Calculated properties

## FePt2Ni2 [R-3m]
PBEsol results
formation energy: 0.01 eV atom⁻¹

## ordered W0.5Mo0.5Si2 [C2/m]
PBE results
formation energy: -0.42 eV atom⁻¹

## I-Cu2WS4
LDA results
formation energy: -0.51 eV atom⁻¹

## TiRh [R-3m]
AM05 results
formation energy: -0.47 eV atom⁻¹
experiment: TiRh (phase not stated): formation enthalpy -143 kJ/mol (calorimetry at 1400 K, high-temperature mixing calorimetry)

## HgMgZn2S2Se2 [Ima2]
MACE-MPA-0 (machine-learned potential) results
formation energy: -0.72 eV atom⁻¹

## alpha-WO3 [P4/ncc]
LDA results
remark: doubtful: it includes the strain energy of another functional's geometry
formation energy: -2.51 eV atom⁻¹
experiment: WO3 (P21/c): formation enthalpy -200 kcal/mol

## Pd4Si3Ge [Pm]
MACE-MPA-0 (machine-learned potential) results
formation energy: -0.52 eV atom⁻¹

## MoW2GeSi5 [Cm]
PBE results
remark: doubtful: it includes the strain energy of another functional's geometry
formation energy: -0.30 eV atom⁻¹